Formula  Space group  Functional  Result  measured
Y₂CoAl₆  Fm-3m, No. 225  PBE  enthalpy of formation -0.50 eV per atom  -
Ca(BF₄)F  C2/c, No. 15  PBE  enthalpy of formation -3.33 eV per atom  -
LuAgPb  P-62m, No. 189  r2SCAN  G-modulus 34 GPa; elastic modulus 89 GPa  -
As₂SeS₂  Pmn2₁, No. 31  r2SCAN+rVV10  magnetic moment 0.00 μB per atom  -
CsTaB2O6  Cc  r2SCAN+rVV10  ρ_calc 5.04 g/cm³; energy above the convex hull of competing phases -19 meV per atom; energy of cohesion 6.71 eV per atom  -
MnF₃  C2/c, No. 15  r2SCAN+U  ρ_calc 3.66 g/cm³  density = 3.701 g/cm³ (monoclinic, VF3 type, powder, 291 K, X-ray diffraction)
AlBO₃  Pna2₁, No. 33  HSE06  calculated smallest direct band-gap energy Eg,dir 7.38 eV; ρ_calc 2.87 g/cm³; energy above the convex hull of competing phases 109 meV per atom  -
ThOS  P4/nmm, No. 129  r2SCAN  ρ_calc 8.68 g/cm³; energy above the convex hull of competing phases -109 meV per atom; energy of cohesion 7.25 eV per atom  density = 8.78 g/cm³ (tetragonal)